Calculated properties

Ge(100)-(2×1), with one OH and one H on each dimer, and every OH on the same side of the row, reaction O-H* + ZrCl4 → O-ZrCl3* + HCl (first ligand exchange), 1.28 nm² cell / rev-vdW-DF2//r²SCAN+rVV10 (remark: r2SCAN+rVV10 missed its lab check on barriers) / activation barrier (from the adsorbed state): 0.79 eV / transition-state energy (relative to the separated reactants): -0.61 eV / reverse barrier (from the adsorbed products): 0.09 eV / overall barrier (largest rise from any state to a later one, desorption included): 0.81 eV
amorphous WO$_3$ with an OH density of 4.1 nm⁻², as a model of native W oxide, reaction O-H* + Mo(C6H6)2 → O-Mo(C6H6)(C6H6·H)*, cell footprint 1.46 nm² / HSE06-D3(BJ)//r²SCAN+rVV10 (remark: r2SCAN+rVV10 missed its lab check on barriers; a lower path may exist; a spin crossing wasn't calculated; an electron probably moves on adsorption; its electronic state is in doubt; may be too low, as electrons probably enter the slab's coarsely sampled conduction band; one patch of a glass that a learned potential made; the adsorbed molecule is an ion; the path was followed in a higher electronic state) / activation barrier (from the adsorbed state): 1.07 eV
β-Si$_3$N$_4$(0001) with 6.0 OH/nm² and 6.0 NH/nm², reaction O-H* + Mo(NMe2)4 → O-Mo(NMe2)3* + HNMe2 (Mo(NMe2)4 = tetrakis(dimethylamido)molybdenum), cell footprint 1.50 nm² / r²SCAN+rVV10 (remark: this method missed its lab check on barriers; from a constrained structure, not a true saddle; the slab has a lower form) / activation barrier (from the adsorbed state): 0.51 eV / transition-state energy (relative to the separated reactants): -0.39 eV
amorphous RuO$_2$ film on Ru(0001) bearing 3.8 OH/nm² (model of the native oxide on Ru), reaction O-H* + Ru(tmm)(CO)3 → O-Ru(CO)3(tmm·H)* (Ru(tmm)(CO)3 = tricarbonyl(trimethylenemethane)ruthenium), cell footprint 1.57 nm² / r²SCAN+rVV10 (remark: this method missed its lab check on barriers; a lower path may exist; includes a change of the surface's moments; one patch of a glass that a learned potential made; the adsorbed molecule has a nearly broken bond) / activation barrier (from the adsorbed state): 1.05 eV
hydroxylated m-ZrO$_2$(-111) slab carrying 4.5 bridging OH per nm², reaction O-H* + RuCpEt(CO)2 → O-Ru(C5H5)(CO)2* + C2H6 (RuCpEt(CO)2 = dicarbonyl(cyclopentadienyl)(ethyl)ruthenium), cell footprint 1.33 nm² / optB88-vdW//r²SCAN+rVV10 (remark: r2SCAN+rVV10 missed its lab check on barriers; the saddle may be that of another motion) / activation barrier (from the adsorbed state): 1.62 eV / transition-state energy (relative to the separated reactants): 0.68 eV
fluorinated (-111) facet of m-HfO$_2$ carrying 18.3 F per square nanometre, ligand transfer F* + NbCl5 → Cl* + NbFCl4, which hands Cl to a top Hf atom (originally bonded to 5 F and 3 O), simulation cell with a 1.31 nm² cross-section parallel to the surface / ωB97M-V//r²SCAN+rVV10 (remark: r2SCAN+rVV10 missed its lab check on barriers; a higher saddle may lie on the way; the starting site has a lower form; the surface is metastable, as it has a lower form) / activation barrier (from the adsorbed state): 0.72 eV / transition-state energy (relative to the separated reactants): -0.27 eV / reverse barrier (from the adsorbed products): 0.74 eV
bare TiN(100), reaction MoF6 → MoF5* + F* (dissociative adsorption), 1.16 nm² cell / rev-vdW-DF2//r²SCAN+rVV10 (remark: r2SCAN+rVV10 missed its lab check on barriers; a higher saddle may lie on the way; a structure isn't fully relaxed; its electronic state is in doubt; the path was followed in a higher electronic state) / activation barrier (from the adsorbed state): 0.36 eV / transition-state energy (relative to the separated reactants): -3.61 eV / reverse barrier: 2.14 eV
amorphous Al$_2$O$_3$ with 7.2×10¹⁴ OH/cm², reaction O-H* + Hf(MeCp)2Me2 → O-Hf(MeCp)Me2* + MeCpH (Hf(MeCp)2Me2 = dimethylbis(methylcyclopentadienyl)hafnium), cell footprint 2.22 nm² / r²SCAN+rVV10 (remark: this method missed its lab check on barriers; includes a surface proton's move; one patch of a glass that a learned potential made; the slab has a lower form) / activation barrier (from the adsorbed state): 0.86 eV
pseudomorphic Si$_{0.5}$Ge$_{0.5}$(001)-2×1 on the Si lattice (−2.0% strain), with co-adsorbed H on sites surrounding the reaction site, reaction SiHCl3(g) → SiHCl2* + Cl* (dissociative adsorption) at the two atoms of one dimer (bare Ge and bare Ge), cell cross-section 2.36 nm² parallel to the surface / HSE06-D3(BJ)//r²SCAN+rVV10 (remark: r2SCAN+rVV10 missed its lab check on barriers; one random arrangement of the alloy) / activation barrier (from the adsorbed state): 0.49 eV / transition-state energy (relative to the separated reactants): -0.12 eV / reverse barrier: 1.73 eV / overall barrier (largest rise from any state to a later one): 0.49 eV
α-quartz SiO2(10-10) with 7.6 vicinal silanols per nm², etch step (*O)3Si(OH) + HF(g) + HF(g) → (*O)3SiF + HF(g) + H2O(g) (HF replacing OH, with a second HF as the proton's relay), computational cell spanning 1.31 nm² in the surface plane / HSE06-D3(BJ)//r²SCAN+rVV10 with a CCSD(T) cluster correction (remark: r2SCAN+rVV10 missed its lab check on barriers) / activation barrier (from the adsorbed state): 1.07 eV / transition-state energy (relative to the separated reactants): 0.08 eV / reverse barrier (from the adsorbed products): 1.00 eV / overall barrier (largest rise from any state to a later one, desorption included): 1.15 eV
Si(111) with one H on each top Si atom, etch step (*Si)SiH2Cl → *SiH + SiHCl(g) (SiHCl leaving), simulation cell with a 1.15 nm² cross-section parallel to the surface / RPBE//r²SCAN+rVV10 (remark: r2SCAN+rVV10 missed its lab check on barriers; the products lie above the transition state; the saddle covers only part of the step) / activation barrier: 1.70 eV / overall barrier (largest rise from any state to a later one, desorption included): 1.81 eV
H-covered Si(001)-2×1, with one As atom as the first atom's partner in its dimer, reaction H* + H* → H2(g) (recombinative desorption) at neighbouring atoms of two dimers in one row (Si-H and Si-H), no H on As, 2.36 nm² cell / RPBE//r²SCAN+rVV10 (remark: r2SCAN+rVV10 missed its lab check on barriers) / activation barrier: 2.14 eV / reverse barrier (from the adsorbed products): 0.01 eV / overall barrier (largest rise from any state to a later one, desorption included): 2.14 eV
hydrogenated a-SiC containing 42 atom % H (Si$_{40}$C$_{44}$H$_{60}$ supercell), reaction Si-CH3 + NH3 → Si-NH2 + CH4 of one molecule with one Si-CH3 bond, at the bond giving the lowest saddle point located / PBE0-D3(BJ) on r²SCAN+rVV10 geometries (remark: barely checked against measurements; the glass is a bond-switching model; probably about 0.2 eV too low, to judge by coupled cluster on molecules) / activation barrier (from the molecule's lowest state beside the bond): 2.01 eV
amorphous-phase SrTiO$_3$, reaction Sr-O + H2O → Sr-OH + H-O of one molecule with one Sr-O bond, one Sr–O bond (2.63 Å, chosen for a low saddle-point energy), Sr under attack 7-fold coordinated by O, leaving O shared by 1 Ti and 3 Sr at 90°, 118° and 145° to the bond / rev-vdW-DF2 on r²SCAN+rVV10 geometries (remark: barely checked against measurements; a learned potential made the glass; other bonds change too; probably about 0.2 eV too low, to judge by coupled cluster on molecules; the search is unsure in glasses with a metal; next to no barrier is left with zero-point energy; the attacked bond doesn't fully break) / activation barrier (from the molecule's lowest state beside the bond): 0.04 eV
(100) HfF$_4$ with one additional HfF$_4$ unit, ligand transfer F* + HCl → Cl* + HF, which hands Cl to the added Hf atom (originally bonded to 6 F), simulation cell with a 1.52 nm² cross-section parallel to the surface / r²SCAN+rVV10 (remark: this method missed its lab check on barriers) / activation barrier (from the adsorbed state): 0.41 eV / transition-state energy (relative to the separated reactants): -0.21 eV / reverse barrier (from the adsorbed products): 0.12 eV / overall barrier (largest rise from any state to a later one, desorption included): 0.87 eV
a-InGaZnO$_4$ surface, OH coverage 6.9 nm⁻², reaction O-SnBr3* + H2O → O-SnBr2(OH)* + HBr (co-reactant's ligand exchange; following O-H* + SnBr4 → O-SnBr3* + HBr; the grafted Sn is bonded to two O of the surface), cell cross-section 1.16 nm² parallel to the surface / ωB97M-V//r²SCAN+rVV10 (remark: r2SCAN+rVV10 missed its lab check on barriers; a lower path may exist; one patch of a glass that a learned potential made; the barrier may be largely the molecule's release from another site; the saddle may be that of another motion) / activation barrier (from the adsorbed state): 1.65 eV / transition-state energy (relative to the separated reactants): 0.64 eV / reverse barrier (from an intermediate): 0.28 eV / overall barrier (largest rise from any state to a later one, desorption included): 2.04 eV